Relaxed structures from a DFT study of these cases:
- a Ge vacancy with added 3 H near the interface of pseudomorphic Si0.5Ge0.5 on Si(001)
- a Ge vacancy near the interface of pseudomorphic Si0.5Ge0.5 on Si(001)

They can include metastable forms and reference structures, such as a clean host or a free molecule. Learned potentials proposed many of the starting structures, and made any amorphous part.

A periodic cell (Ge59H3Si180, charge +1), relaxed in r2SCAN:
242
Lattice="12.174 0 0 0 12.174 0 0 0 33.1968" pbc="T T T"
Ge 7.91 0.598 0.697
Si 11.591 1.821 0.682
Si 3.046 3.027 0.737
Si 6.676 4.269 0.679
Ge 10.346 5.473 0.675
Ge 1.835 6.674 0.723
Si 5.467 7.968 0.695
Ge 9.119 9.164 0.707
Ge 0.629 10.314 0.707
Si 4.269 11.576 0.732
Ge 0.03 0.026 2.114
Si 3.659 1.214 2.115
Ge 7.256 2.457 2.112
Ge 11.001 3.633 2.104
Si 2.419 4.822 2.117
Ge 6.08 6.115 2.059
Ge 9.79 7.321 2.133
Si 1.232 8.502 2.128
Si 4.898 9.768 2.1
Si 8.487 10.965 2.126
Si 1.87 0.622 3.511
Si 5.453 1.797 3.519
Ge 9.132 3.047 3.521
Si 0.631 4.263 3.522
Ge 4.237 5.482 3.501
Ge 7.905 6.736 3.529
Si 11.64 7.884 3.518
Ge 3.063 9.154 3.508
Si 6.691 10.367 3.508
Ge 10.324 11.562 3.506
Si 6.098 0.004 4.895
Ge 1.233 2.434 4.939
Ge 4.873 3.627 4.941
Si 0.031 6.072 4.887
Si 3.656 7.313 4.899
Si 7.295 8.572 4.896
Ge 10.999 9.708 4.9
Si 2.478 11.014 4.896
Ge 9.734 1.218 4.986
Ge 8.504 4.878 4.961
Si 7.865 0.624 6.327
Ge 10.4 5.486 6.34
Ge 1.854 6.666 6.306
Ge 5.483 7.911 6.285
Ge 9.13 9.103 6.318
Ge 0.654 10.431 6.316
Si 4.286 11.599 6.263
Si 11.586 1.821 6.366
Si 3.049 3.061 6.357
Si 6.697 4.226 6.352
Ge 3.689 1.217 7.72
Si 7.28 2.423 7.715
Si 11.003 3.635 7.713
Si 2.475 4.856 7.738
Ge 6.092 6.06 7.744
Si 9.726 7.29 7.744
Ge 1.221 8.543 7.713
Ge 4.867 9.787 7.692
Ge 8.567 11.001 7.724
Si 0.021 0.044 7.771
Si 1.858 0.605 9.118
Si 5.504 1.868 9.137
Ge 9.15 3.03 9.076
Ge 0.641 4.241 9.142
Si 4.259 5.446 9.142
Si 7.929 6.707 9.113
Ge 11.541 7.933 9.142
Ge 6.712 10.381 9.142
Si 10.399 11.568 9.143
Ge 3.048 9.159 9.163
Si 1.316 2.397 10.512
Si 4.864 3.647 10.525
Ge 8.525 4.886 10.504
Si 0.051 6.11 10.508
Si 10.924 9.761 10.543
Si 2.422 11.001 10.526
Ge 6.132 0.075 10.572
Ge 9.762 1.211 10.557
Ge 3.674 7.271 10.563
Ge 7.319 8.509 10.553
Ge 11.707 1.737 11.917
Si 3.082 3.023 11.93
Ge 10.378 5.606 11.881
Si 1.822 6.654 11.932
Si 9.119 9.213 11.947
Ge 0.602 10.349 11.92
Ge 4.235 11.605 11.94
Si 7.96 0.641 12.01
Ge 6.691 4.232 11.953
Si 5.495 7.892 11.955
H 11.49 2.939 12.84
H 10.812 4.498 12.828
Si 3.679 1.257 13.35
Si 2.415 4.834 13.286
Ge 1.218 8.476 13.326
Ge 4.89 9.729 13.332
Si 7.382 2.449 13.375
Ge 6.038 6.079 13.394
Ge 9.659 7.374 13.351
Si 8.56 10.998 13.354
Si 0.007 12.122 13.383
H 10.355 3.466 14.278
Ge 1.853 0.594 14.727
Ge 5.517 1.836 14.77
Si 4.184 5.441 14.792
Si 7.884 6.662 14.79
Ge 11.523 7.965 14.779
Ge 3.058 9.079 14.778
Ge 6.732 10.382 14.763
Si 10.358 11.562 14.755
Si 9.07 3.053 14.905
Si 0.792 4.316 14.869
Si 6.08 0 16.195
Ge 9.7 1.178 16.203
Ge 1.189 2.417 16.185
Si 4.844 3.659 16.166
Si 8.461 4.881 16.208
Ge 12.117 6.08 16.175
Si 3.628 7.247 16.18
Ge 7.298 8.494 16.186
Si 10.93 9.787 16.187
Ge 2.439 10.94 16.203
Si 7.866 0.575 17.594
Si 11.53 1.818 17.598
Si 3.069 3.048 17.574
Si 6.646 4.272 17.564
Si 10.287 5.452 17.582
Si 1.83 6.688 17.576
Si 5.435 7.887 17.561
Si 9.138 9.136 17.568
Si 0.568 10.351 17.568
Si 4.28 11.563 17.573
Si 3.645 1.206 18.93
Si 7.276 2.434 18.916
Si 10.925 3.644 18.942
Si 2.415 4.858 18.93
Si 6.053 6.084 18.936
Si 9.729 7.305 18.925
Si 1.185 8.521 18.92
Si 4.852 9.722 18.922
Si 8.497 10.936 18.945
Si 12.159 12.169 18.941
Si 1.814 0.604 20.29
Si 5.464 1.827 20.293
Si 9.097 3.035 20.293
Si 0.587 4.253 20.291
Si 4.239 5.474 20.302
Si 7.895 6.693 20.282
Si 11.55 7.901 20.293
Si 3.021 9.126 20.279
Si 6.674 10.323 20.296
Si 10.326 11.561 20.294
Si 1.202 2.429 21.649
Si 8.502 4.868 21.646
Si 3.628 7.305 21.649
Si 10.941 9.733 21.648
Si 2.418 10.951 21.647
Si 6.07 12.163 21.644
Si 9.717 1.212 21.652
Si 4.851 3.647 21.656
Si 12.161 6.08 21.653
Si 7.287 8.508 21.657
Si 7.894 0.6 23.009
Si 11.548 1.822 23.007
Si 3.025 3.04 23.011
Si 6.681 4.259 23.011
Si 10.332 5.472 23.007
Si 1.81 6.693 23.013
Si 5.46 7.904 23.01
Si 9.117 9.123 23.01
Si 0.592 10.344 23.007
Si 4.246 11.559 23.005
Si 3.638 1.212 24.365
Si 7.292 2.429 24.366
Si 10.944 3.649 24.368
Si 2.422 4.867 24.371
Si 6.072 6.082 24.372
Si 9.728 7.298 24.37
Si 1.202 8.521 24.369
Si 4.857 9.735 24.366
Si 8.508 10.95 24.369
Si 12.159 12.172 24.367
Si 1.813 0.608 25.725
Si 5.466 1.821 25.723
Si 9.12 3.037 25.727
Si 0.596 4.262 25.728
Si 4.249 5.472 25.73
Si 7.903 6.69 25.728
Si 11.553 7.912 25.731
Si 3.032 9.128 25.724
Si 6.683 10.341 25.726
Si 10.334 11.562 25.728
Si 9.731 1.215 27.09
Si 1.21 2.437 27.085
Si 4.863 3.646 27.087
Si 8.514 4.863 27.088
Si 12.165 6.088 27.091
Si 3.641 7.302 27.083
Si 7.295 8.517 27.086
Si 10.946 9.739 27.09
Si 2.426 10.957 27.081
Si 6.077 12.17 27.083
Si 7.901 0.606 28.444
Si 11.562 1.826 28.446
Si 3.038 3.044 28.446
Si 6.689 4.253 28.448
Si 10.34 5.475 28.448
Si 1.82 6.699 28.448
Si 5.468 7.905 28.44
Si 9.119 9.13 28.449
Si 0.605 10.351 28.442
Si 4.252 11.564 28.441
Si 0.008 0.004 29.805
Si 3.647 1.217 29.803
Si 7.295 2.427 29.811
Si 10.957 3.65 29.808
Si 2.437 4.874 29.805
Si 6.077 6.081 29.802
Si 9.727 7.302 29.805
Si 1.215 8.531 29.803
Si 4.864 9.734 29.793
Si 8.515 10.96 29.808
Si 1.835 0.606 31.176
Si 5.463 1.828 31.172
Si 9.129 3.037 31.162
Si 0.618 4.255 31.162
Si 4.258 5.48 31.175
Si 7.897 6.695 31.163
Si 11.559 7.918 31.151
Si 3.047 9.134 31.163
Si 6.682 10.349 31.157
Si 10.353 11.573 31.154
Si 9.767 1.222 32.523
Si 1.238 2.437 32.538
Si 4.848 3.65 32.543
Si 8.488 4.856 32.509
Si 0.008 6.092 32.493
Si 3.67 7.32 32.527
Si 7.28 8.524 32.517
Si 10.957 9.747 32.502
Si 2.473 10.96 32.533
Si 6.057 12.166 32.519

A periodic cell (Ge59H3Si180, net moment 1 μB), relaxed in r2SCAN:
242
Lattice="12.174 0 0 0 12.174 0 0 0 33.1968" pbc="T T T"
Ge 7.908 0.598 0.697
Si 11.587 1.821 0.683
Si 3.042 3.026 0.736
Si 6.673 4.268 0.679
Ge 10.342 5.475 0.677
Ge 1.83 6.674 0.723
Si 5.462 7.966 0.694
Ge 9.115 9.164 0.708
Ge 0.624 10.315 0.705
Si 4.265 11.575 0.73
Ge 0.023 0.024 2.116
Si 3.651 1.212 2.113
Ge 7.251 2.455 2.112
Ge 10.994 3.632 2.106
Si 2.411 4.821 2.116
Ge 6.073 6.112 2.057
Ge 9.782 7.321 2.136
Si 1.223 8.502 2.126
Si 4.889 9.766 2.099
Si 8.479 10.965 2.129
Si 1.862 0.623 3.514
Si 5.444 1.795 3.515
Ge 9.125 3.047 3.525
Si 0.623 4.264 3.524
Ge 4.227 5.481 3.499
Ge 7.895 6.734 3.53
Si 11.632 7.887 3.521
Ge 3.05 9.158 3.506
Si 6.679 10.366 3.508
Ge 10.315 11.563 3.509
Si 6.078 0 4.895
Ge 1.221 2.433 4.943
Ge 4.861 3.623 4.935
Si 0.02 6.072 4.89
Si 3.64 7.314 4.893
Si 7.28 8.57 4.896
Ge 10.99 9.71 4.906
Si 2.466 11.015 4.902
Ge 9.722 1.217 4.99
Ge 8.494 4.879 4.965
Si 7.845 0.619 6.32
Si 6.679 4.225 6.346
Ge 10.39 5.486 6.346
Ge 1.843 6.67 6.306
Ge 5.461 7.916 6.279
Ge 9.117 9.099 6.317
Ge 0.644 10.437 6.326
Si 4.267 11.601 6.275
Si 11.572 1.823 6.372
Si 3.039 3.06 6.356
Ge 3.657 1.221 7.736
Si 7.255 2.416 7.704
Si 10.987 3.634 7.721
Si 2.467 4.856 7.734
Ge 6.066 6.063 7.731
Ge 1.21 8.544 7.718
Ge 4.85 9.785 7.7
Ge 8.546 10.996 7.72
Si 0.003 0.05 7.786
Si 9.717 7.292 7.751
Si 5.483 1.867 9.139
Ge 9.118 3.017 9.06
Ge 0.635 4.249 9.137
Si 4.243 5.449 9.143
Si 7.898 6.71 9.092
Ge 6.7 10.373 9.147
Si 10.372 11.562 9.141
Si 1.82 0.635 9.153
Ge 11.535 7.939 9.153
Ge 3.03 9.165 9.177
Si 4.836 3.644 10.527
Ge 8.483 4.884 10.464
Si 0.054 6.111 10.51
Si 2.396 11.015 10.534
Ge 6.104 0.064 10.569
Ge 9.732 1.205 10.555
Si 1.261 2.434 10.566
Ge 3.661 7.271 10.573
Ge 7.315 8.498 10.558
Si 10.912 9.768 10.555
Ge 10.369 5.5 11.818
Si 3.055 3.054 11.95
Ge 6.673 4.216 11.944
Ge 0.573 10.404 11.938
Ge 4.213 11.606 11.948
Si 7.934 0.603 12.002
Ge 11.595 1.853 11.95
Si 1.819 6.652 11.955
Si 5.495 7.883 11.961
Si 9.138 9.142 11.96
H 10.775 4.164 12.464
Si 3.629 1.257 13.349
Ge 1.217 8.503 13.329
Ge 4.886 9.726 13.332
Si 8.562 10.955 13.348
Si 12.132 0.035 13.395
Si 7.296 2.398 13.369
Si 2.472 4.867 13.35
Ge 6.077 6.076 13.4
Ge 9.721 7.275 13.36
H 10.152 3.351 14.01
H 11.809 3.818 13.977
Ge 1.819 0.615 14.745
Ge 5.456 1.818 14.772
Si 8.992 3.007 14.848
Si 0.754 4.279 14.816
Si 4.241 5.457 14.786
Si 7.92 6.645 14.784
Ge 11.555 7.931 14.793
Ge 3.065 9.074 14.785
Ge 6.734 10.37 14.762
Si 10.346 11.552 14.755
Ge 9.707 1.185 16.188
Ge 1.249 2.449 16.225
Si 4.864 3.665 16.175
Si 8.496 4.858 16.189
Ge 0.02 6.064 16.197
Si 3.658 7.247 16.19
Ge 7.322 8.483 16.179
Si 10.943 9.772 16.175
Ge 2.44 10.944 16.193
Si 6.081 12.168 16.19
Si 7.877 0.578 17.583
Si 11.553 1.825 17.574
Si 3.096 3.043 17.593
Si 6.678 4.264 17.553
Si 10.325 5.444 17.555
Si 1.853 6.692 17.585
Si 5.461 7.885 17.559
Si 9.155 9.131 17.563
Si 0.58 10.344 17.562
Si 4.286 11.56 17.571
Si 3.675 1.206 18.938
Si 7.293 2.431 18.917
Si 10.944 3.641 18.933
Si 2.449 4.862 18.942
Si 6.081 6.077 18.931
Si 9.749 7.291 18.91
Si 1.215 8.521 18.922
Si 4.87 9.721 18.919
Si 8.511 10.936 18.934
Si 12.167 12.172 18.924
Si 1.828 0.603 20.278
Si 5.487 1.82 20.3
Si 9.118 3.033 20.286
Si 0.607 4.252 20.282
Si 4.265 5.473 20.303
Si 7.918 6.69 20.276
Si 11.568 7.897 20.281
Si 3.041 9.13 20.282
Si 6.691 10.324 20.291
Si 10.341 11.56 20.285
Si 9.732 1.209 21.647
Si 1.216 2.427 21.642
Si 8.52 4.865 21.642
Si 0.002 6.077 21.646
Si 3.65 7.305 21.648
Si 7.306 8.506 21.65
Si 10.954 9.728 21.638
Si 2.434 10.954 21.644
Si 6.092 12.16 21.648
Si 4.872 3.645 21.658
Si 7.913 0.597 23.01
Si 11.563 1.82 23.002
Si 3.039 3.038 23.006
Si 6.699 4.257 23.011
Si 10.347 5.471 23.003
Si 1.825 6.691 23.006
Si 5.478 7.906 23.008
Si 9.132 9.121 23.005
Si 0.605 10.342 23
Si 4.261 11.561 23.004
Si 3.651 1.213 24.364
Si 7.306 2.427 24.366
Si 10.956 3.646 24.364
Si 2.433 4.865 24.365
Si 6.086 6.081 24.37
Si 9.74 7.296 24.365
Si 1.214 8.518 24.363
Si 4.87 9.735 24.363
Si 8.523 10.947 24.368
Si 12.171 12.168 24.362
Si 1.823 0.607 25.721
Si 5.477 1.822 25.722
Si 9.132 3.036 25.726
Si 0.606 4.26 25.724
Si 4.259 5.471 25.726
Si 7.914 6.69 25.726
Si 11.563 7.91 25.726
Si 3.042 9.127 25.72
Si 6.694 10.341 25.724
Si 10.347 11.56 25.727
Si 9.74 1.212 27.088
Si 1.217 2.435 27.082
Si 4.871 3.646 27.085
Si 8.522 4.862 27.086
Si 12.172 6.086 27.087
Si 3.648 7.3 27.08
Si 7.303 8.516 27.084
Si 10.954 9.736 27.088
Si 2.434 10.955 27.078
Si 6.085 12.169 27.081
Si 7.908 0.606 28.443
Si 11.569 1.825 28.444
Si 3.044 3.043 28.443
Si 6.695 4.253 28.447
Si 10.346 5.475 28.446
Si 1.825 6.697 28.445
Si 5.474 7.904 28.437
Si 9.125 9.13 28.447
Si 0.611 10.35 28.44
Si 4.258 11.563 28.439
Si 0.011 0.002 29.803
Si 3.65 1.215 29.801
Si 7.299 2.426 29.81
Si 10.96 3.649 29.807
Si 2.439 4.872 29.803
Si 6.079 6.08 29.802
Si 9.729 7.301 29.804
Si 1.218 8.529 29.802
Si 4.867 9.732 29.791
Si 8.518 10.959 29.806
Si 1.836 0.605 31.174
Si 5.465 1.827 31.17
Si 9.131 3.037 31.162
Si 0.619 4.254 31.162
Si 4.259 5.479 31.174
Si 7.898 6.695 31.163
Si 11.56 7.918 31.151
Si 3.048 9.133 31.161
Si 6.683 10.348 31.156
Si 10.354 11.573 31.153
Si 9.766 1.221 32.523
Si 1.235 2.435 32.536
Si 4.846 3.648 32.541
Si 8.486 4.855 32.51
Si 0.005 6.091 32.492
Si 3.667 7.318 32.526
Si 7.277 8.523 32.517
Si 10.954 9.746 32.501
Si 2.471 10.958 32.532
Si 6.056 12.165 32.518

A periodic cell (Ge59H3Si180, charge -1), relaxed in r2SCAN:
242
Lattice="12.174 0 0 0 12.174 0 0 0 33.1968" pbc="T T T"
Ge 7.909 0.598 0.701
Si 11.589 1.821 0.686
Si 3.044 3.026 0.739
Si 6.674 4.27 0.684
Ge 10.344 5.474 0.68
Ge 1.83 6.675 0.724
Si 5.465 7.966 0.697
Ge 9.118 9.163 0.71
Ge 0.626 10.313 0.71
Si 4.267 11.574 0.734
Ge 0.024 0.023 2.12
Si 3.653 1.21 2.118
Ge 7.25 2.456 2.117
Ge 10.995 3.63 2.11
Si 2.409 4.821 2.116
Ge 6.075 6.114 2.065
Ge 9.784 7.32 2.14
Si 1.225 8.5 2.133
Si 4.891 9.764 2.103
Si 8.483 10.963 2.131
Si 1.864 0.619 3.519
Si 5.445 1.794 3.523
Ge 9.124 3.046 3.53
Si 0.624 4.262 3.528
Ge 4.222 5.483 3.5
Ge 7.9 6.735 3.539
Si 11.633 7.882 3.528
Ge 3.054 9.153 3.514
Si 6.685 10.361 3.511
Ge 10.318 11.558 3.515
Ge 1.222 2.43 4.946
Ge 4.85 3.625 4.936
Si 0.021 6.068 4.898
Si 3.642 7.309 4.905
Si 7.287 8.57 4.908
Ge 10.993 9.705 4.915
Si 2.468 11.009 4.907
Si 6.086 12.168 4.897
Ge 9.725 1.214 4.995
Ge 8.498 4.877 4.973
Si 7.85 0.617 6.329
Si 6.667 4.235 6.34
Ge 1.844 6.662 6.318
Ge 5.47 7.904 6.291
Ge 9.125 9.096 6.336
Ge 0.651 10.416 6.337
Si 4.275 11.596 6.273
Si 11.573 1.823 6.376
Si 3.034 3.059 6.367
Ge 10.393 5.48 6.36
Ge 3.662 1.211 7.733
Si 7.236 2.424 7.689
Si 10.998 3.626 7.737
Ge 1.198 8.522 7.744
Ge 4.853 9.778 7.701
Ge 8.557 11.001 7.742
Si 0.025 0.046 7.776
Si 2.449 4.847 7.752
Ge 6.082 6.058 7.756
Si 9.719 7.284 7.769
Ge 9.076 3.08 9.039
Si 5.479 1.869 9.139
Si 4.241 5.442 9.144
Si 7.923 6.677 9.131
Si 1.837 0.617 9.15
Ge 0.628 4.249 9.18
Ge 11.535 7.88 9.192
Ge 3.037 9.146 9.179
Ge 6.701 10.358 9.155
Si 10.421 11.537 9.153
Ge 9.562 1.167 10.441
Si 4.849 3.648 10.534
Si 2.389 10.988 10.532
Ge 6.078 0.051 10.564
Si 1.259 2.389 10.557
Ge 8.607 4.917 10.563
Si 12.126 6.049 10.605
Ge 3.653 7.256 10.581
Ge 7.323 8.487 10.567
Si 10.918 9.731 10.565
H 10.429 2.08 11.517
Si 3.057 3.043 11.932
Ge 6.7 4.237 11.92
Si 1.796 6.626 11.939
Ge 0.579 10.36 11.946
Si 7.882 0.593 12.028
Si 5.492 7.874 11.96
Si 9.139 9.136 11.975
Ge 4.194 11.596 11.952
Ge 10.495 5.147 12.112
Ge 11.86 2.226 12.361
Si 12.131 0.021 13.322
Si 3.622 1.258 13.346
Si 2.45 4.853 13.34
Ge 9.743 7.21 13.275
Ge 1.215 8.466 13.332
Ge 4.885 9.718 13.331
Si 8.567 10.954 13.35
Si 7.289 2.425 13.366
Ge 6.08 6.073 13.404
H 10.167 3.308 13.977
H 11.647 4.21 14.026
Ge 1.797 0.601 14.722
Si 10.366 11.566 14.734
Ge 5.452 1.824 14.767
Si 9.005 3.011 14.838
Si 0.712 4.344 14.825
Si 4.226 5.455 14.772
Si 7.947 6.669 14.753
Ge 11.521 7.927 14.774
Ge 3.058 9.072 14.779
Ge 6.733 10.372 14.759
Si 6.079 -0.001 16.183
Ge 9.702 1.185 16.177
Ge 1.209 2.46 16.177
Si 4.858 3.673 16.167
Si 8.51 4.876 16.162
Ge 0.049 6.121 16.236
Si 3.663 7.251 16.186
Ge 7.328 8.482 16.17
Si 10.945 9.78 16.153
Ge 2.439 10.949 16.184
Si 6.688 4.274 17.532
Si 10.334 5.46 17.547
Si 7.876 0.579 17.576
Si 11.544 1.833 17.565
Si 3.068 3.053 17.561
Si 1.872 6.73 17.612
Si 5.467 7.892 17.551
Si 9.16 9.142 17.551
Si 0.576 10.353 17.552
Si 4.282 11.568 17.563
Si 12.165 0.007 18.915
Si 3.664 1.223 18.918
Si 7.294 2.44 18.902
Si 10.942 3.652 18.924
Si 2.447 4.87 18.933
Si 6.086 6.082 18.92
Si 9.749 7.301 18.903
Si 1.222 8.551 18.935
Si 4.87 9.729 18.912
Si 8.512 10.94 18.928
Si 1.826 0.613 20.27
Si 5.482 1.832 20.282
Si 9.117 3.041 20.277
Si 0.606 4.262 20.275
Si 4.268 5.477 20.293
Si 7.918 6.7 20.27
Si 11.568 7.908 20.277
Si 3.047 9.151 20.289
Si 6.691 10.331 20.285
Si 10.341 11.568 20.278
Si 9.732 1.218 21.64
Si 1.216 2.436 21.635
Si 8.52 4.873 21.635
Si 0.003 6.086 21.641
Si 3.651 7.311 21.64
Si 7.304 8.513 21.646
Si 10.954 9.738 21.634
Si 2.437 10.972 21.646
Si 6.089 12.172 21.635
Si 4.874 3.652 21.651
Si 7.911 0.605 23.002
Si 11.563 1.828 22.996
Si 3.041 3.045 23
Si 6.7 4.264 23.005
Si 10.348 5.478 22.997
Si 1.827 6.699 23
Si 5.477 7.911 23.004
Si 9.131 9.129 23.001
Si 0.606 10.351 22.996
Si 4.264 11.575 23.003
Si 12.17 0.002 24.359
Si 3.653 1.224 24.363
Si 7.307 2.434 24.362
Si 10.957 3.653 24.36
Si 2.434 4.872 24.361
Si 6.086 6.087 24.366
Si 9.74 7.303 24.361
Si 1.215 8.525 24.359
Si 4.87 9.742 24.358
Si 8.521 10.955 24.362
Si 1.824 0.613 25.718
Si 5.479 1.83 25.721
Si 9.133 3.042 25.723
Si 0.608 4.266 25.721
Si 4.26 5.476 25.723
Si 7.915 6.695 25.724
Si 11.565 7.916 25.722
Si 3.043 9.134 25.717
Si 6.694 10.347 25.721
Si 10.346 11.567 25.723
Si 6.086 0.001 27.079
Si 9.74 1.218 27.087
Si 1.218 2.441 27.081
Si 4.872 3.652 27.085
Si 8.523 4.867 27.084
Si -0.001 6.091 27.085
Si 3.649 7.306 27.077
Si 7.303 8.521 27.082
Si 10.954 9.742 27.085
Si 2.435 10.961 27.076
Si 7.909 0.609 28.442
Si 11.57 1.829 28.444
Si 3.045 3.047 28.443
Si 6.697 4.258 28.447
Si 10.348 5.478 28.445
Si 1.827 6.701 28.444
Si 5.475 7.908 28.436
Si 9.126 9.134 28.445
Si 0.612 10.354 28.438
Si 4.259 11.568 28.438
Si 0.012 0.005 29.803
Si 3.651 1.219 29.802
Si 7.3 2.429 29.811
Si 10.96 3.652 29.807
Si 2.44 4.875 29.803
Si 6.08 6.084 29.802
Si 9.73 7.304 29.803
Si 1.219 8.532 29.801
Si 4.868 9.736 29.79
Si 8.519 10.962 29.806
Si 11.561 7.92 31.15
Si 1.837 0.607 31.176
Si 5.466 1.829 31.173
Si 9.132 3.038 31.163
Si 0.62 4.256 31.163
Si 4.261 5.481 31.175
Si 7.899 6.697 31.164
Si 3.05 9.135 31.162
Si 6.684 10.35 31.157
Si 10.356 11.575 31.154
Si 9.767 1.222 32.525
Si 1.237 2.436 32.539
Si 4.848 3.651 32.545
Si 8.487 4.857 32.512
Si 0.004 6.093 32.493
Si 3.668 7.319 32.528
Si 7.279 8.525 32.519
Si 10.956 9.747 32.502
Si 2.472 10.958 32.535
Si 6.057 12.166 32.52
